The (110) face of titanium mononitride (6.0 Å film) was studied in PBE, where its mean NN distance equals 2.011 Å, its vertical distance between the film's topmost and bottommost nuclei equals 4.440 Å and its separation of the closest pair of atoms equals 1.976 Å.